DFT results

Q: What does r2SCAN+rVV10 give for orthorhombic BaZrSe$_{3}$ (Pnma, No. 62)?
A: The shear modulus is 31 GPa and the Young's modulus is 80 GPa.

Task: estimate the DFT (r2SCAN) result for monoclinic Zr$_{3}$Nb$_{4}$N$_{8}$ (Cm, No. 8).
Answer: shear modulus 170 GPa and Young's modulus 419 GPa

Task: estimate the DFT (r2SCAN) result for hexagonal Zr$_{3}$Fe$_{3}$BeSi$_{2}$ (P$\bar{6}$2m, No. 189).
Answer: shear modulus 83 GPa and Young's modulus 208 GPa

Q: What does DFT (r2SCAN) give for hexagonal Ce$_{2}$ReOs$_{3}$ (P6$_{3}$/mmc, No. 194)?
A: The shear modulus is 21 GPa and the Young's modulus is 60 GPa.

Q: What does r2SCAN+U give for FeVO$_{4}$-II?
A: The shear modulus is 57 GPa and the Young's modulus is 143 GPa.

Task: estimate the r2SCAN+U result for monoclinic CaYNiFeO$_{6}$ (Pc, No. 7).
Answer: shear modulus 84 GPa and Young's modulus 217 GPa

Q: What does r2SCAN+U give for monoclinic Co$_{4}$Fe$_{8}$V$_{3}$O$_{18}$(PO$_{4}$)$_{3}$ (C2, No. 5)?
A: The shear modulus is 58 GPa and the Young's modulus is 153 GPa.

Q: What does r2SCAN+rVV10 give for tetragonal Hg$_{2}$AuInTe$_{4}$ (I$\bar{4}$2m, No. 121)?
A: The shear modulus is 14 GPa and the Young's modulus is 39 GPa.

Q: What does DFT (r2SCAN) give for hexagonal Re$_{3}$OsN (P$\bar{6}$m2, No. 187)?
A: The shear modulus is 229 GPa and the Young's modulus is 581 GPa.

Task: estimate the DFT-PBEsol result for monoclinic CrFe$_{5}$C$_{3}$ (P2/m, No. 10).
Answer: shear modulus 113 GPa and Young's modulus 295 GPa

Q: What does DFT (r2SCAN) give for monoclinic CaMoN$_{3}$ (C2/m, No. 12)?
A: The shear modulus is 53 GPa and the Young's modulus is 137 GPa.

Task: estimate the DFT (r2SCAN) result for orthorhombic Ba$_{6}$AuScAl$_{2}$Ta$_{2}$O$_{18}$ (Immm, No. 71).
Answer: shear modulus 91 GPa and Young's modulus 230 GPa

Q: What does r2SCAN+rVV10 give for Mo(NH3)F6 (Cm)?
A: The shear modulus is 5 GPa and the Young's modulus is 15 GPa.

Task: estimate the DFT (r2SCAN) result for trigonal Ba$_{8}$Nb$_{7}$O$_{24}$ (P3m1, No. 156).
Answer: shear modulus 58 GPa

Q: What does DFT (r2SCAN) give for Hg2CdF6 (Cmce)?
A: The shear modulus is 21 GPa and the Young's modulus is 57 GPa.

Q: What does DFT (r2SCAN) give for trigonal K$_{4}$(SeS)(CO$_{3}$) (P3m1, No. 156)?
A: The shear modulus is 11 GPa and the Young's modulus is 29 GPa.

Q: What does DFT (r2SCAN) give for HTB-FeF$_{3}$ (Cmcm, No. 63)?
A: The shear modulus is 38 GPa and the Young's modulus is 79 GPa.

Task: estimate the DFT (r2SCAN) result for NiSbP (Cc).
Answer: shear modulus 49 GPa and Young's modulus 122 GPa

Q: What does r2SCAN+rVV10 give for Rb2PdSe2 (Immm)?
A: The shear modulus is 15 GPa and the Young's modulus is 40 GPa.

Q: What does DFT-PBEsol give for trigonal NiBe$_{2}$ (P$\bar{3}$m1, No. 164)?
A: The shear modulus is 120 GPa and the Young's modulus is 293 GPa.

Q: What does DFT (r2SCAN) give for orthorhombic Hf$_{2}$TaC$_{2}$N (Immm, No. 71)?
A: The shear modulus is 206 GPa and the Young's modulus is 499 GPa.

Q: What does DFT (LDA) give for VPdAs (P-62m)?
A: The shear modulus is 55 GPa and the Young's modulus is 149 GPa.

Q: What does DFT (r2SCAN) give for cubic LiMnPtSn (F$\bar{4}$3m, No. 216)?
A: The shear modulus is 44 GPa and the Young's modulus is 117 GPa.

Task: estimate the DFT (r2SCAN) result for rhombohedral Fe$_{5}$CoPt$_{2}$ (R$\bar{3}$m, No. 166).
Answer: shear modulus 64.4 GPa and Young's modulus 174 GPa

Task: estimate the DFT (r2SCAN) result for monoclinic ZnGe$_{2}$MoO$_{8}$ (P2, No. 3).
Answer: shear modulus 75 GPa and Young's modulus 198 GPa

Q: What does DFT (r2SCAN) give for V5Os3B12 (P-6m2)?
A: The shear modulus is 231 GPa and the Young's modulus is 553 GPa.

Task: estimate the DFT (r2SCAN) result for cubic Ti$_{2}$MoAl (Fm$\bar{3}$m, No. 225).
Answer: shear modulus 52.3 GPa and Young's modulus 141 GPa

Q: What does r2SCAN+U give for monoclinic Fe$_{3}$O$_{2}$F$_{5}$ (Cc, No. 9)?
A: The shear modulus is 51 GPa and the Young's modulus is 130 GPa.

Q: What does DFT (r2SCAN) give for cubic Ba$_{2}$AlAtO$_{6}$ (Fm$\bar{3}$m, No. 225)?
A: The shear modulus is 85 GPa and the Young's modulus is 215 GPa.

Q: What does r2SCAN+U give for GdMnO3 (Pnma)?
A: The shear modulus is 75 GPa and the Young's modulus is 196 GPa.

Q: What does DFT (r2SCAN) give for monoclinic SnNb$_{2}$O$_{6}$ (C2/c, No. 15)?
A: The shear modulus is 59 GPa and the Young's modulus is 150 GPa.

Task: estimate the DFT (r2SCAN) result for hexagonal Co$_{2}$CrGe (P6$_{3}$/mmc, No. 194).
Answer: shear modulus 82 GPa and Young's modulus 208 GPa